{"formula": "gas-phase ion-pair formation e⁻ + B(OMe) → B⁺ + OCH3⁻ + e⁻", "xc": "PBE0-D3(BJ)//ωB97X-D3(BJ)", "remark": "not checked against measurements", "thermochemical threshold E_th(0 K) [eV]": 13.37}